beta-quartz silica, +3% [11̄00] uniaxial strain; DFT (PBE); calculated band gap: 5.97 eV; vs measured: unstrained SiO2 (amorphous, fused silica): band gap = 9.0 eV (298 K)